Computed values

According to GGA-PBEsol, Pb₃STe₂ [Immm] has a hole effective mass (harmonic mean over directions) of 0.113 m₀.
According to GGA-PBEsol, Zn₂HfZrN₄ [P2/m] (remark: doubtful) has a hole effective mass (harmonic mean over directions) of 0.590 m₀.
At the LDA level, CsH [Pm-3m] (remark: doubtful) shows a hole effective mass (harmonic mean over directions) of 0.347 m₀.
According to rev-vdW-DF2, Mo3Se3S2Te [Cm] has a hole effective mass (harmonic mean over directions) of 0.963 m₀.